{"formula": "Al4BSb5", "sg": "Imm2", "xc": "DFT (r2SCAN)", "lattice parameter along the a axis [angstrom]": 4.217, "unit-cell parameter b [angstrom]": 21.26, "lattice parameter c [angstrom]": 6.023, "D_calc [g/cm³]": 4.474, "avg. NN distance rNN [angstrom]": 2.524}
{"formula": "MnHfO3", "sg": "R-3", "xc": "vdW-DF2", "net spin moment [μB/atom]": 0.0}
{"formula": "CaLa2Cu", "sg": "P4/mmm, No. 123", "xc": "hybrid DFT (HSE06)", "calculated band gap [eV]": 0.0}
{"formula": "AlBN2", "sg": "P-4m2, No. 115", "case": "at 10 GPa", "xc": "r2SCAN-L", "volume per atom [Å³/atom]": 8}
{"formula": "MgAgNiAl", "sg": "F-43m, No. 216", "xc": "LAK", "calculated band gap [eV]": 0.0}
{"formula": "ordered Hf0.25Ti0.75C", "sg": "Pm-3m, No. 221", "xc": "DFT (r2SCAN)", "mean density of states in a window of roughly ±0.2 eV centred on EF [states/eV per atom]": 0.130}
{"formula": "ordered Mg0.75Cd0.25O", "sg": "Pmmm, No. 47", "case": "+0.75% uniaxial strain along [100]", "xc": "PBEsol+D3", "volume per atom [Å³/atom]": 10}
{"formula": "Zn5AuCu2", "sg": "I4/mmm, No. 139", "xc": "DFT (PBEsol)", "enthalpy of formation [eV per atom]": -0.1}
{"formula": "L1₂-ordered Pt3Ag", "xc": "WC+SOC", "remark": "doubtful", "mean density of states in a window of roughly ±0.2 eV centred on EF [states/eV per atom]": 0.989}
{"formula": "Rb4RhO4", "sg": "C2/m", "xc": "DFT (PBEsol)", "remark": "doubtful", "hole effective mass mh* harmonically averaged over directions [m0]": 5.558}
{"formula": "Ag4SnSb", "sg": "C2/m, No. 12", "xc": "DFT (r2SCAN)", "lowest zone-center optical phonon frequency (negative if imaginary) [1/cm]": 33.29}
{"formula": "LiZn2ScO4", "sg": "I-42m, No. 121", "xc": "rigid-ion Morse (force field)", "C44 [GPa]": 49.17, "Voigt-Reuss-Hill Poisson ratio ν_VRH": 0.400}
{"formula": "Ag2ZnSiS4", "sg": "Pc, No. 7", "case": "-1% uniaxial strain along [001]", "xc": "DFT (PBEsol)", "volume per atom [Å³/atom]": 20}
{"formula": "ordered Zr0.5Ti0.5SnC2", "sg": "P3m1, No. 156", "xc": "DFT (r2SCAN)", "calculated Eg^dir [eV]": 1.579}
{"formula": "Hg4Cu", "sg": "I4/mmm", "xc": "hybrid DFT (HSE06)", "enthalpy of formation [eV per atom]": 0.1}
{"formula": "ordered HgS0.375Se0.625", "sg": "R3m, No. 160", "xc": "Stillinger-Weber (force field)", "volume per atom [Å³/atom]": 27}
{"formula": "ordered Hg0.5Cd0.5Se0.75Te0.25", "sg": "P-4m2, No. 115", "xc": "DFT (r2SCAN)", "calculated band gap [eV]": 0.0}
{"formula": "KNa2P", "sg": "Fm-3m", "xc": "DFT (PBEsol)", "calculated band gap [eV]": 1.0}
{"formula": "Mg3Pd6AgAu2", "sg": "C2/m, No. 12", "xc": "r2SCAN+D3(BJ)", "volume per atom [Å³/atom]": 16}
{"formula": "WRuIr2", "sg": "I-4m2, No. 119", "xc": "DFT (PBEsol)", "mean density of states in a window of roughly ±0.2 eV centred on EF [states/eV per atom]": 0.728, "average electron speed at the Fermi level [10⁵ m/s]": 4.850, "isotropic shear modulus μ (Hill approximation) [GPa]": 217.5, "E_VRH [GPa]": 545.0, "C11 [GPa]": 572.9, "C12 [GPa]": 273.5}
{"formula": "NiPt5Fe2", "sg": "I4/mmm, No. 139", "case": "-3.6% biaxial strain in the (001) plane, other dimensions held", "xc": "EAM (force field)", "total energy per atom referenced to zero strain [meV atom⁻¹]": 57.43, "mean in-plane stress σ∥ (positive = tensile) [GPa]": -20.10}
{"formula": "LaHTe2", "sg": "P21/m, No. 11", "xc": "DFT (PBEsol)", "remark": "doubtful", "mean electronic dielectric constant ε∞": 8.691, "long-wavelength refractive index n∞ averaged over polarisation directions": 2.948}
{"formula": "ordered BeSe0.5Te0.5", "sg": "I-42d, No. 122", "xc": "B3PW91", "calculated Eg^dir [eV]": 3.395}
{"formula": "Sr2CuO2Cl", "sg": "R-3m", "xc": "DFT (PBEsol)", "isotropic shear modulus μ (Hill approximation) [GPa]": 20.08, "E_VRH [GPa]": 53.76, "C11 [GPa]": 88.67, "C12 [GPa]": 46.15, "C13 [GPa]": 36.32}
{"formula": "GaAlN2", "sg": "P3m1", "xc": "DFT (PBEsol)", "remark": "without LO-TO splitting", "top zone-centre optical mode [1/cm]": 700}
{"formula": "ScMnRh2", "sg": "P4/mmm, No. 123", "xc": "DFT (r2SCAN)", "mean density of states in a window of roughly ±0.4 eV centred on EF [states/eV per atom]": 0.446, "degree of spin polarisation around EF [%]": 28.97, "largest on-site spin moment [Bohr magnetons]": 4.039}
{"formula": "Zr2TiNi", "sg": "P4/mmm, No. 123", "xc": "DFT (r2SCAN)", "Debye temperature derived from elastic moduli [K]": 325.0}
{"formula": "ordered In0.75Ga0.25Se0.25S0.75", "sg": "Pm, No. 6", "case": "-2% biaxial strain in the (001) plane", "xc": "PET-OMat-S (machine-learned potential)", "total energy per atom referenced to zero strain [meV atom⁻¹]": 2.382, "mean in-plane stress σ∥ (positive = tensile) [GPa]": -0.720}
{"formula": "TiWCu", "sg": "P4/nmm, No. 129", "case": "+1.2% biaxial strain in the (110) plane", "xc": "hybrid DFT (HSE06)", "calculated band gap [eV]": 0.0}
{"formula": "WMo2Al", "sg": "Ama2, No. 40", "xc": "DFT (PBEsol)", "mean density of states in a window of roughly ±0.2 eV centred on EF [states/eV per atom]": 0.441, "isotropic shear modulus μ (Hill approximation) [GPa]": 136.9, "E_VRH [GPa]": 347.0, "Voigt-Reuss-Hill Poisson ratio ν_VRH": 0.267, "longitudinal acoustic velocity (polycrystalline average) [km/s]": 6.216, "S-wave velocity of the polycrystalline material [km/s]": 3.504}
{"formula": "YSc5Al4", "sg": "P4/mmm, No. 123", "xc": "DFT (r2SCAN)", "remark": "doubtful: the average over energy may be far from the value at the Fermi level itself, and can even change the other way", "mean density of states in a window of roughly ±0.2 eV centred on EF [states/eV per atom]": 0.672}
{"formula": "sodium yttrium oxide (NaYO2)", "sg": "P63/mmc, No. 194", "case": "+1% uniaxial strain along [11-20]", "xc": "BLYP", "total energy per atom referenced to zero strain [meV atom⁻¹]": 0.847, "longitudinal stress in uniaxial tension (+) or compression (−) [GPa]": 1.837}